{"compound": "bare Cu(111) surface", "system": "methoxo(methyl)bis(methylcyclopentadienyl)hafnium adsorbed on a full inhibitor layer of butanethiol (bound by BuSH → C4H9S* + ½ H2; 6.1 per nm²), slab cell with a surface area of 1.48 nm²", "method": "r²SCAN+rVV10", "remark": "not checked against measurements", "energy of molecular adsorption, with negative values meaning bound [eV]": -0.54}
{"compound": "bare a-Al2O3", "system": "tetrakis(ethylmethylamido)hafnium adsorbed, slab cell with a surface area of 1.11 nm²", "method": "ωB97M-V//r²SCAN+rVV10", "remark": "not checked against measurements; crowded by its periodic images; includes a rearrangement of the surface; one patch of a glass that a learned potential made", "energy of molecular adsorption, with negative values meaning bound [eV]": -4.84}
{"compound": "bare W(110) surface", "system": "tetrakis(dimethylamido)hafnium adsorbed on a full inhibitor layer of butanal (bound by butanal → C4H7O* + ½ H2; 4.0 per nm²), less one molecule per cell,, slab cell with a surface area of 1.48 nm²", "method": "optB88-vdW//r²SCAN+rVV10", "remark": "not checked against measurements", "energy of molecular adsorption, with negative values meaning bound [eV]": -1.30}
{"compound": "amorphous HfO2 with 6.7 OH/nm²", "system": "PCl3 adsorbed, slab cell with a surface area of 1.19 nm²", "method": "HSE06-D3(BJ)//r²SCAN+rVV10", "remark": "not checked against measurements; one patch of a glass that a learned potential made", "energy of molecular adsorption, with negative values meaning bound [eV]": -0.97}
{"compound": "methyl-terminated amorphous SiO2 with residual OH (2.8 Si-CH3 and 1.4 OH per nm²), a model of SiOCH", "system": "dicarbonyl(cyclopentadienyl)(ethyl)ruthenium adsorbed, slab cell with a surface area of 1.45 nm²", "method": "r²SCAN+rVV10", "remark": "not checked against measurements; one patch of a glass that a learned potential made; the slab may have a lower form", "energy of molecular adsorption, with negative values meaning bound [eV]": -0.77}
{"compound": "a-Si3N4 with an areal density of 4.3 per nm² for NH2 and 4.3 per nm² for NH", "system": "RuO4 adsorbed on a full inhibitor layer of 2,2,6,6-tetramethyl-3,5-heptanedione (enol) (bound by Hthd + NH2* → C11H19O2* + NH3; 1.7 per nm²), slab cell with a surface area of 1.16 nm²", "method": "r²SCAN+rVV10", "remark": "not checked against measurements; its electronic state is in doubt; one patch of a glass that a learned potential made; the slab has a lower form", "energy of molecular adsorption, with negative values meaning bound [eV]": -0.55}
{"compound": "bare Mo(110) surface", "system": "H2O adsorbed on a full inhibitor layer of 3-hexyne (bound by hexyne → C6H9* + ½ H2; 3.3 per nm²), slab cell with a surface area of 1.54 nm²", "method": "RPBE//r²SCAN+rVV10", "remark": "r2SCAN+rVV10 missed its lab check on layers' densities and losses", "energy of molecular adsorption, with negative values meaning bound [eV]": 0.20}
{"compound": "bare Ru(0001)", "system": "bis(acetylacetonato)dicarbonylruthenium adsorbed on a full inhibitor layer of (dimethylamino)trimethylsilane (bound by SiMe3(NMe2) → SiC5H14N* + ½ H2; 1.9 per nm²), 1.57 nm² cell", "method": "optB88-vdW//r²SCAN+rVV10", "remark": "not checked against measurements; the inhibitors move aside, over an unknown barrier", "energy of molecular adsorption, with negative values meaning bound [eV]": -1.07}
{"compound": "TiN(100) (clean surface)", "system": "bis(ethylcyclopentadienyl)ruthenium adsorbed on a full inhibitor layer of 1-hexyne (bound by BuCCH → C6H9* + ½ H2; 5.6 per nm²), slab cell with a surface area of 1.78 nm²", "method": "rev-vdW-DF2//r²SCAN+rVV10", "remark": "not checked against measurements", "energy of molecular adsorption, with negative values meaning bound [eV]": -0.49}